First-principles data

crystal & symmetry & theory & result \\
\hline
TbOsB4 (terbium osmium boride) & Pbam & r2SCAN meta-GGA & resistivity times mean free path along worst axis 35.6 ×10⁻¹⁶ Ω m² \\
Ruddlesden-Popper Ba2ZrO4 & I4/mmm & r2SCAN meta-GGA & distance to the next valence band 0.27 eV \\
K4Mg3H10 & I4/mmm & r2SCAN meta-GGA & electron density of states mass 1.3 m_e; effective density of conduction states at 300 K 3.9e+19 per cm³; distance to the next conduction band 0.67 eV; hole mass 1.1 m_e; hole density of states mass 2.0 m_e; effective density of valence states at 300 K 6.8e+19 per cm³ \\
Ba16Nb5N19 (barium niobium nitride) & P-1 & r2SCAN meta-GGA & mean Bader charge (Ba) 1.36 e; mean Bader charge (Nb) 2.16 e; mean Bader charge (N) -1.72 e \\
Ag3PdF6 (silver palladium fluoride) & Fmmm & r2SCAN meta-GGA & net moment 0.00 μB/atom \\
BaNpS3 (barium neptunium sulfide) & Pnma & r2SCAN+rVV10 & electrons per atom (filled shells, Ba 5p) 6.0; band centre from the valence band top (filled shells, Ba 5p) -12.48 eV; electrons per atom (filled shells, Np 6d) 2.4; electrons per atom (filled shells, Np 5f) 3.9; band centre from the valence band top (filled shells, Np 5f) -0.93 eV; electrons per atom (filled shells, S 3p) 4.7 \\
Cs2Fe2O(PO4)2 & P-1 & HSE06 hybrid DFT & sizes of the largest moments within atomic spheres (Fe) 3.74 μB \\
Co-Rh-Pt compound CoRh5Pt6 & Immm & r2SCAN meta-GGA & nearest neighbours (Rh–Pt) 2.68 Å; nearest neighbours (Co–Pt) 2.70 Å; nearest neighbours (Rh–Rh) 2.70 Å \\